First-principles data

LAK on r2SCAN geometries predicts that an O atom (of a hydroxyl; neighbours Ga at 1.88 Å (which has 5 O), Ga at 1.95 Å (6 O); H at 1.004 Å; 1.0 Å from the defect) at interstitial H (charge -1; as a hydroxyl; nearest metals Ga at 2.3 Å, Ga at 2.4 Å, In at 2.6 Å, Ga at 2.8 Å and Ga at 3.0 Å) in amorphous oxide of In and Ga in the atomic ratio 1:5 (remark: such values missed their lab check; a learned potential made the glass; metals trap two of the electrons, and in HSE06 such forms are almost never as stable as charge +1) has a quadrupole coupling C_Q of ¹⁷O of 5.36 MHz and a field-gradient asymmetry η of 0.67.
r2SCAN on r2SCAN+rVV10 geometries predicts that an O atom (in Cl2MoO2; bonded to Mo) of reacted MoO2Cl2 (turned into Cl3MoO2 (with Cl from the slab, on Si)) on Cl/Si(100)-(2×1) (1 ML, one Cl per dimer atom) (coverage 0.85 per nm²) (remark: other products may be lower; less sure, as electrons probably drifted into a level that the hole pulls down) has a Bader charge of O (with the core hole, counting its charge) of -0.48 e and an adsorbate's gain of Bader electrons with the core hole (which overstates the charge transfer) of 0.59.
r2SCAN gives an In atom (bonded to 5 O; 3.37 Å from the defect) at interstitial H (charge -1; as a hydroxyl; nearest metals Ga at 2.4 Å, In at 2.5 Å, Ga at 3.0 Å, In at 3.3 Å and Ga at 3.3 Å) in In-Ga-Zn oxide (amorphous, 1:2:1 metal atomic ratio) (remark: such values missed their lab check, which had only other elements; a learned potential made the glass; metals trap two of the electrons, and in HSE06 such forms are almost never as stable as charge +1; includes a lasting rearrangement of the glass) a quadrupole coupling C_Q of ¹¹⁵In of -162 MHz and a field-gradient asymmetry η of 0.79.
DD-PBE0 + transition-state theory with r2SCAN prefactors gives V_O in a-In-Ga-Zn-O (In:Ga:Zn = 1:3:6) (154-atom sample no. 6) (remark: a learned potential made the glass; not checked against measurements; corrected for the glass's own relaxation) an activation energy of the defect's diffusivity (charge +2, 100 to 400 °C) of 1.30 eV and a log10 of the diffusivity's Arrhenius prefactor in cm²/s (charge +2, 100 to 400 °C) of -3.5.
harmonic transition-state theory on RPBE//rev-vdW-DF2 predicts that COH* dissociation to CO* + H* on Ni-terminated δ-Ni2Si(100) (cell axes ordered b < a < c) has a log10 of the forward rate constant in s⁻¹ (200 °C) of 9.0, a log10 of the forward rate constant in s⁻¹ (300 °C) of 9.7, a log10 of the forward rate constant in s⁻¹ (400 °C) of 10.2 and a log10 of the backward rate constant in s⁻¹ (300 °C, per site at unit coverages) of -7.1.
r2SCAN gives Ba-Mo co-doped m-ZrO2 (P21/c), 6.25 cat% Ba and 6.25 cat% Mo (stress-free, one quasi-random Zr28Ba2Mo2O64 cell) (remark: the monoclinic phase is strongly distorted) a mean static permittivity (at fixed strain) of 24.9, a lowest principal static permittivity (at fixed strain) of 19.5, a middle principal static permittivity (at fixed strain) of 26.6 and a highest principal static permittivity (at fixed strain) of 28.6.
PBE0-D3(BJ)/SMD//B3LYP-D4 with no outer waters predicts that the aqueous equilibrium [Ce(H2O)8]³⁺ + C2H3O2⁻ ⇌ [Ce(C2H3O2)(H2O)7]²⁺ + H2O (ligand, in any protonation state: acetate) (remark: the same calculation in ωB97M-V/SMD missed its lab check; the method's mean absolute error on like measurements is 8.8 log units) has a log10 of the binding constant at 25 °C of 6.9.
r2SCAN gives a Zn atom (bonded to 5 O; to 4 O without the defect; 2.62 Å from the defect) at an O vacancy holding two H (charge +2; as one H on metal and a hydroxyl; the missing O was bonded to 2 Ga and 1 Zn; nearest metals Ga at 1.7 Å, Ga at 2.1 Å, Zn at 2.2 Å, Zn at 3.3 Å and Zn at 3.5 Å) in amorphous oxide of Ga and Zn in the atomic ratio 1:1 (remark: such values missed their lab check; a learned potential made the glass) a quadrupole coupling C_Q of ⁶⁷Zn of -38.2 MHz and a field-gradient asymmetry η of 0.34.
scalar-relativistic r2SCAN gives the oxygen–sulfur neutral-atom pair in isolation (lowest electronic state found, positive if the S end is positive) a dipole moment (0.1 Å apart) of 3.60 D, a dipole moment (0.125 Å apart) of -2.64 D, a dipole moment (0.15 Å apart) of -3.34 D, a dipole moment (0.2 Å apart) of -4.05 D, a dipole moment (0.25 Å apart) of -4.38 D and a dipole moment (0.3 Å apart) of -4.49 D.
B2GP-PLYP-D3(BJ)//ωB97X-D3(BJ) gives the reaction Ni(CO)3(N2)(g) + e⁻ → Ni(CO)3⁻(g) + N2(g) (remark: not checked against measurements; spin-contaminated) a thermochemical threshold energy at 0 K of -0.18 eV.
transition-state theory on optB88-vdW//r2SCAN+rVV10 gives MoO2Cl2 adsorbed on a full inhibitor layer of acetylacetone (enol) (bound by Hacac → C5H7O2* + ½ H2; 2.7 per nm²), less one molecule per cell, on clean cobalt (0001) surface (1.47 nm² cell) (remark: not checked against measurements; with estimated vibrations) a Arrhenius activation energy of molecular desorption (400 °C) of 2.01 eV, a log10 of the rate constant of molecular desorption in s⁻¹ (250 °C) of -2.1, a log10 of the rate constant of molecular desorption in s⁻¹ (400 °C) of 2.2 and a log10 of the rate constant of molecular desorption in s⁻¹ (550 °C) of 4.9.
rev-vdW-DF2 predicts that SiHN(C(CH3)(NCH(CH3)2))(CH(CH3)2)* → iPr-amd* + SiH* on Cu(111) (iPr-amd: N,N'-diisopropylacetamidinate) (remark: not checked against measurements) has a reaction energy (each species adsorbed separately) of 0.34 eV.
r2SCAN-D4/SMD//B3LYP-D4 with 12 explicit outer waters predicts that the aqueous [RuF(OH)2(H2O)3]⁺/[RuF(OH)2(H2O)3] redox couple (remark: the method's mean absolute error on like measurements is 0.30 V) has a standard reduction potential vs SHE of 0.33 V.
r2SCAN on HSE06 geometries predicts that Ga on Si's site next to interstitial H in alpha-quartz SiO2 (P3221) (charge +1, spin 1/2, about C1 symmetry, nucleus: O with 2 Si at 1.59 to 1.64 Å, 2.53 Å from the atom with the most spin) (remark: HSE06, which gave the structure, may spread the hole too far) has a quadrupole coupling eQVzz/h of ¹⁷O of -4.28 MHz and a net spin on the atom (in its Voronoi cell) of 0.098 electrons.
rev-vdW-DF2 gives CH3CH2CH3 on Si-terminated CoSi2(111) a zero-point energy change on adsorption of 0.01 eV, a net Bader charge on the adsorbate of -0.04 e, a work function change on adsorption (one adsorbate per 1.12 nm²) of -0.08 eV and a highest harmonic wavenumber of the adsorbate of 2997 cm-1.
rev-vdW-DF2//r2SCAN+rVV10 predicts that CF2 adsorbed on amorphous HfO2 with 6.7 OH per nm² (coverage 0.84 per nm², reacted: CHF2 (with H from the surface, on Hf and O)) (remark: not checked against measurements; one small patch, and a learned potential made the glass; other products may be lower) has a reactive adsorption energy from the gas (negative if exothermic) of -2.83 eV.
B3LYP-D4/C-PCM with 12 explicit outer waters predicts that the aqueous species CrO3F2²⁻ (trigonal bipyramidal, singlet) has a mean bond length from Cr to F of 1.964 Å, a mean bond length from Cr to oxo of 1.613 Å, a number of hydrogen bonds donated to the outer waters of 0.00 and a number of hydrogen bonds accepted from the outer waters of 8.
ωB97X-D3(BJ) gives gaseous TiHCl2⁻ (triplet, anion of: dichlorohydridotitanium) a zero-point energy of 0.183 eV.
LAK on r2SCAN geometries gives an O atom (bonded to 2 Ga and 1 Zn; 2.77 Å from the defect) at interstitial H (charge -1; as H on metal; nearest metals In at 1.7 Å, Zn at 2.8 Å, In at 3.1 Å, Ga at 3.2 Å and Ga at 3.2 Å) in In-Ga-Zn oxide (amorphous, 3:2:1 metal atomic ratio) (remark: such values missed their lab check; a learned potential made the glass; usually not the lowest form at this charge) a quadrupole coupling C_Q of ¹⁷O of 3.97 MHz.
PBEsol gives the Mo-doped (11-24)[1-100] symmetric tilt GB in hcp Ru (one solute atom per 0.65 nm²) (remark: the same calculation in r2SCAN missed its lab check) a segregation energy from a substitutional site in bulk Ru (negative if bound) (most stable site) of -0.17 eV.
PBE0-D3(BJ)//ωB97X-D3(BJ) predicts that the gas-phase dissociative ionization e⁻ + ReMe → Re + CH3⁺ + 2 e⁻ (remark: not checked against measurements) has a thermochemical threshold energy at 0 K of 12.18 eV.
rev-vdW-DF2 gives a parallel-aligned InSe homobilayer with AbbA-BccB stacking order (at +2% biaxial strain, sites lettered from the bottom, anions in capitals) (remark: not checked against measurements) an electrostatic potential step (vacuum above minus below) of 3.5 mV, an interlayer shear mode of rigid layers of 13.6 cm-1, an interlayer breathing mode of rigid layers of 23.3 cm-1 and a mean electrostatic potential at the upper layer's atoms minus the lower's of 1.9 mV.
LDA gives Pbca HfO2 doped with 6.25% Sc on the cation sublattice, with 1.56% charge-compensating plus 3.12% uncompensated vacancies on the O sublattice (stress-free, one quasi-random Hf30Sc2O61 cell) (remark: not checked against measurements) an energy relative to the polar Pca21 phase of -16.2 meV per formula unit.
r2SCAN predicts that the bound C–vacancy pair, with the vacancy on the Rh site, in RhAl (#221) (C next to 4 Al and 1 Rh) (remark: not checked against measurements) has a binding energy of interstitial C to the vacancy (positive if they attract, without zero-point energy) of 1.31 eV and a binding energy of interstitial C to the vacancy (positive if they attract, with zero-point energy) of 1.33 eV.
rev-vdW-DF2 gives the CCHCHCCCH2CC + O → CCHCHCCCHCC + OH reaction with all species adsorbed on Ir(211) a C-H distance in the transition state (breaking bond) of 1.41 Å, a H-O distance in the transition state (forming bond) of 1.20 Å, a magnitude of the transition state's imaginary frequency (rigid slab) of 1358 cm-1, a net Bader charge on the adsorbate in the transition state of -1.56 e and a zero-point correction to the forward barrier of -0.13 eV.
harmonic transition-state theory on RPBE//rev-vdW-DF2 gives the reaction TiBr4* → TiBr3* + Br* on Si-terminated C54-TiSi2(111) precovered with 8.8 Br per nm² (1.36 nm² cell) (remark: the layer has a lower arrangement that the search missed; the barrier may be too high, as the path starts above the reactants' lowest state; the surface itself rearranges; the layer rearranges into a higher form than its reference, and a lower one may exist; the search may have missed a lower arrangement of the layer; may include a further rebuilding of the surface; the layer is metastable; DFT didn't follow the whole path; may be too fast, as any rise to the separated fragments isn't counted) a log10 of the reaction probability per collision from the gas (300 °C, if the layer doesn't block it) of -41.4.
r2SCAN+rVV10 on rescaled r2SCAN geometries predicts that an O interstitial in Ti5Si3 (#193) (under 1 bar of O2, if no compound forms) (remark: not checked against measurements; beyond the dilute limit, so only a formal value) has a log10 of the solubility in O atoms per host atom (100 °C) of 73.8, a log10 of the solubility in O atoms per host atom (400 °C) of 38.6 and a log10 of the solubility in O atoms per host atom (800 °C) of 22.3.
r2SCAN gives an O atom (of a hydroxyl; neighbours Ga at 1.94 Å (which has 5 O); H at 0.971 Å; 0.97 Å from the defect) at interstitial H (charge -1; as a hydroxyl; nearest metals Ga at 2.6 Å, Ga at 2.6 Å, Ga at 2.8 Å, Ga at 2.9 Å and Ga at 3.1 Å) in am-Ga2O3 (remark: such values missed their lab check; a learned potential made the glass; metals trap two of the electrons, and in HSE06 such forms are almost never as stable as charge +1; includes a lasting rearrangement of the glass; the sign means little, as η is near 1) a quadrupole coupling C_Q of ¹⁷O of -6.46 MHz and a field-gradient asymmetry η of 0.89.
LAK on r2SCAN geometries predicts that an O atom (bonded to 2 In and 2 Zn at 1.91 to 2.36 Å) in amorphous oxide of In and Zn in the atomic ratio 1:2 (defect-free, quenched sample 1) (remark: such values missed their lab check; a learned potential made the glass) has a quadrupole coupling C_Q of ¹⁷O of 2.15 MHz.
scalar-relativistic r2SCAN gives the copper–lead neutral-atom pair in isolation (lowest electronic state found, spin-unrestricted) a net number of unpaired spins (1.5 Å apart) of 3, a net number of unpaired spins (1.6 Å apart) of 1, a net number of unpaired spins (1.8 Å apart) of 1, a net number of unpaired spins (2 Å apart) of 1 and a net number of unpaired spins (2.2 Å apart) of 1.
rev-vdW-DF2 on r2SCAN+rVV10 geometries predicts that the reaction Si-H + H2O → Si-OH + H2 of one molecule with one Si-H bond in hydrogenated amorphous silicon nitride (SiN:H) with 20% H (modelled as Si44N62H26) (at one 1.48 Å bond picked for a low transition state, with the attacked Si bonded to 1 H and 3 N, and the leaving H to 1 Si) (remark: the same calculation in r2SCAN+rVV10 missed its lab check on reaction energies; the glass is a bond-switching model) has a reaction energy (from the free gas and the empty glass, with the by-product removed to the gas, negative if favourable) of -1.15 eV.
r2SCAN-D4/SMD//B3LYP-D4 gives the reaction of the OH⁻ ion with Si(GeH3)F2-H (a cluster model of SiGe) in water that breaks the Si-H bond (3 further explicit waters, etchant at 1 mol/L, associative path) (remark: this method missed its lab check) a Gibbs energy of the reactant complex relative to the separated reactants (25 °C) of 32.2 kJ/mol, a Gibbs energy of the first intermediate relative to the separated reactants (adduct, 25 °C) of -54.9 kJ/mol, a Gibbs energy of the second transition state relative to the separated reactants (Si-H breaks, 25 °C) of 7.2 kJ/mol, a Gibbs energy of the second intermediate relative to the separated reactants (with the bond broken and a new group on the center, 25 °C) of 1.7 kJ/mol and a Gibbs energy of the product complex relative to the separated reactants (25 °C) of -144.5 kJ/mol.